Computed values

## Y2ScMgO in P4/mmm
DFT-r2SCAN results
400–700 nm absorption cross section per volume of a sphere in water in the small-particle limit: 21 μm²/μm³
700–1350 nm absorption cross section per volume of a sphere in water in the small-particle limit: 6.3 μm²/μm³

## Al$_5$Ir in I4/mcm
DFT-r2SCAN results
400–700 nm absorption cross section per volume of a sphere in water in the small-particle limit: 9.1 μm²/μm³
700–1350 nm absorption cross section per volume of a sphere in water in the small-particle limit: 3.7 μm²/μm³

## Er3Cu4Ge4 in Immm
DFT-r2SCAN results
400–700 nm absorption cross section per volume of a sphere in water in the small-particle limit: 11 μm²/μm³
700–1350 nm absorption cross section per volume of a sphere in water in the small-particle limit: 5.2 μm²/μm³

## Y2Fe3Al in P63/mmc
DFT-r2SCAN results
400–700 nm absorption cross section per volume of a sphere in water in the small-particle limit: 15 μm²/μm³
700–1350 nm absorption cross section per volume of a sphere in water in the small-particle limit: 4.3 μm²/μm³

## Ga$_3$IrY$_2$ in P6$_3$/mmc
DFT-r2SCAN results
400–700 nm absorption cross section per volume of a sphere in water in the small-particle limit: 11 μm²/μm³
700–1350 nm absorption cross section per volume of a sphere in water in the small-particle limit: 3.9 μm²/μm³

## BiHf$_2$As in R3m
DFT-r2SCAN results
400–700 nm absorption cross section per volume of a sphere in water in the small-particle limit: 13 μm²/μm³
700–1350 nm absorption cross section per volume of a sphere in water in the small-particle limit: 4.7 μm²/μm³

## Hf$_3$AlN$_2$ in P6$_3$/mmc
DFT-r2SCAN results
400–700 nm absorption cross section per volume of a sphere in water in the small-particle limit: 16 μm²/μm³
700–1350 nm absorption cross section per volume of a sphere in water in the small-particle limit: 3.9 μm²/μm³

## Bi$_3$Au$_2$Ba$_2$ in C2/m
r²SCAN+rVV10 results
400–700 nm absorption cross section per volume of a sphere in water in the small-particle limit: 16 μm²/μm³
700–1350 nm absorption cross section per volume of a sphere in water in the small-particle limit: 5.0 μm²/μm³

## Ag$_6$MgY$_2$ in C2/m
DFT-r2SCAN results
400–700 nm absorption cross section per volume of a sphere in water in the small-particle limit: 22 μm²/μm³
700–1350 nm absorption cross section per volume of a sphere in water in the small-particle limit: 7.6 μm²/μm³

## PdMn$_2$S$_4$ in Fd-3m
DFT-r2SCAN results
400–700 nm absorption cross section per volume of a sphere in water in the small-particle limit: 18 μm²/μm³
700–1350 nm absorption cross section per volume of a sphere in water in the small-particle limit: 7.6 μm²/μm³

## ordered Hf$_2$In$_{0.5}$Al$_{0.5}$ in C2/m
DFT-r2SCAN results
400–700 nm absorption cross section per volume of a sphere in water in the small-particle limit: 13 μm²/μm³
700–1350 nm absorption cross section per volume of a sphere in water in the small-particle limit: 4.9 μm²/μm³

## Ca3Ir4Ge4 in I-43m
DFT-r2SCAN results
400–700 nm absorption cross section per volume of a sphere in water in the small-particle limit: 17 μm²/μm³
700–1350 nm absorption cross section per volume of a sphere in water in the small-particle limit: 8.1 μm²/μm³

## Ni$_4$MgCa$_2$Sb$_3$ in P-4m2
DFT-r2SCAN results
400–700 nm absorption cross section per volume of a sphere in water in the small-particle limit: 26 μm²/μm³
700–1350 nm absorption cross section per volume of a sphere in water in the small-particle limit: 7.8 μm²/μm³

## Al$_2$GaPd$_2$ in P-3m1
DFT-r2SCAN results
400–700 nm absorption cross section per volume of a sphere in water in the small-particle limit: 20 μm²/μm³
700–1350 nm absorption cross section per volume of a sphere in water in the small-particle limit: 6.7 μm²/μm³

## In2SnBi in P4/mmm
r²SCAN+rVV10 results
400–700 nm absorption cross section per volume of a sphere in water in the small-particle limit: 6.2 μm²/μm³
700–1350 nm absorption cross section per volume of a sphere in water in the small-particle limit: 2.0 μm²/μm³

## Rh$_7$La$_3$P$_2$ in Cmmm
DFT-r2SCAN results
400–700 nm absorption cross section per volume of a sphere in water in the small-particle limit: 15 μm²/μm³
700–1350 nm absorption cross section per volume of a sphere in water in the small-particle limit: 4.1 μm²/μm³

## ScSrSb in P4/nmm
r²SCAN+rVV10 results
400–700 nm absorption cross section per volume of a sphere in water in the small-particle limit: 11 μm²/μm³
700–1350 nm absorption cross section per volume of a sphere in water in the small-particle limit: 8.4 μm²/μm³

## Zr3InS in C2/m
DFT-r2SCAN results
400–700 nm absorption cross section per volume of a sphere in water in the small-particle limit: 15 μm²/μm³
700–1350 nm absorption cross section per volume of a sphere in water in the small-particle limit: 5.7 μm²/μm³

## NiNbP$_2$ in Pnma
DFT-r2SCAN results
400–700 nm absorption cross section per volume of a sphere in water in the small-particle limit: 12 μm²/μm³
700–1350 nm absorption cross section per volume of a sphere in water in the small-particle limit: 4.7 μm²/μm³

## Cu5Zn4 in I4/mmm
DFT-r2SCAN results
400–700 nm absorption cross section per volume of a sphere in water in the small-particle limit: 21 μm²/μm³
700–1350 nm absorption cross section per volume of a sphere in water in the small-particle limit: 0.54 μm²/μm³

## Sn$_2$In$_2$Ba in I4/mmm
DFT-r2SCAN results
400–700 nm absorption cross section per volume of a sphere in water in the small-particle limit: 12 μm²/μm³
700–1350 nm absorption cross section per volume of a sphere in water in the small-particle limit: 5.3 μm²/μm³

## Ru$_5$Hf$_2$B$_4$ in Pbam
DFT-r2SCAN results
400–700 nm absorption cross section per volume of a sphere in water in the small-particle limit: 7.6 μm²/μm³
700–1350 nm absorption cross section per volume of a sphere in water in the small-particle limit: 3.2 μm²/μm³

## CdYb$_2$Ge$_2$ in P4/mbm
DFT-r2SCAN results
400–700 nm absorption cross section per volume of a sphere in water in the small-particle limit: 16 μm²/μm³
700–1350 nm absorption cross section per volume of a sphere in water in the small-particle limit: 7.7 μm²/μm³

## V3WCr2 in P4/mmm
DFT-r2SCAN results
400–700 nm absorption cross section per volume of a sphere in water in the small-particle limit: 8.5 μm²/μm³
700–1350 nm absorption cross section per volume of a sphere in water in the small-particle limit: 4.9 μm²/μm³